1. Ba3CuGa4 (Pmmn): r²SCAN interband ε_2 at 3 eV 12, interband ε_2 at 5 eV 5.2
2. CrMnCoGa (F-43m): r²SCAN interband ε_2 at 0.5 eV 14, interband ε_2 at 0.75 eV 4.2, interband ε_2 at 1 eV 5.6, interband ε_2 at 1.25 eV 11, interband ε_2 at 1.5 eV 16, interband ε_2 at 2 eV 17
3. Au5Ca6Pt (Cmmm): r²SCAN interband ε_2 at 0.5 eV 6.0, interband ε_2 at 0.75 eV 1.8, interband ε_2 at 1 eV 2.0, interband ε_2 at 1.25 eV 2.5, interband ε_2 at 1.5 eV 3.8, interband ε_2 at 2 eV 9.9
4. CaGeNRu2 (Cmcm): r²SCAN interband ε_2 at 3 eV 15, interband ε_2 at 5 eV 5.5
5. CInTi3 (Cmcm): r²SCAN interband ε_2 at 0.5 eV 43, interband ε_2 at 0.75 eV 20, interband ε_2 at 1 eV 16, interband ε_2 at 1.25 eV 23, interband ε_2 at 1.5 eV 20, interband ε_2 at 2 eV 19
6. Ag5Sn (C2): r²SCAN interband ε_2 at 0.5 eV 62, interband ε_2 at 0.75 eV 92, interband ε_2 at 1 eV 59, interband ε_2 at 1.25 eV 34, interband ε_2 at 1.5 eV 26, interband ε_2 at 2 eV 13
7. Y3Ni4B4C3 (I4/mmm): r²SCAN interband ε_2 at 0.5 eV 31, interband ε_2 at 0.75 eV 21, interband ε_2 at 1 eV 18, interband ε_2 at 1.25 eV 18, interband ε_2 at 1.5 eV 18, interband ε_2 at 2 eV 21
8. Ca2GaPd5Zn2 (P4/mbm): r²SCAN interband ε_2 at 3 eV 7.9, interband ε_2 at 5 eV 6.2
9. IrMgPdZr (F-43m): r²SCAN interband ε_2 at 3 eV 15, interband ε_2 at 5 eV 12
10. Ag15AuIn4 (P4/mmm): r²SCAN interband ε_2 at 0.5 eV 64, interband ε_2 at 0.75 eV 60, interband ε_2 at 1 eV 32, interband ε_2 at 1.25 eV 15, interband ε_2 at 1.5 eV 11, interband ε_2 at 2 eV 5.8
11. FeNbTe2 (P21/c): r²SCAN+rVV10 interband ε_2 at 0.5 eV 19, interband ε_2 at 0.75 eV 20, interband ε_2 at 1 eV 14, interband ε_2 at 1.25 eV 13, interband ε_2 at 1.5 eV 14, interband ε_2 at 2 eV 13
12. D019 Mg3Y: r²SCAN interband ε_2 at 0.5 eV 88, interband ε_2 at 0.75 eV 55, interband ε_2 at 1 eV 32, interband ε_2 at 1.25 eV 22, interband ε_2 at 1.5 eV 28, interband ε_2 at 2 eV 17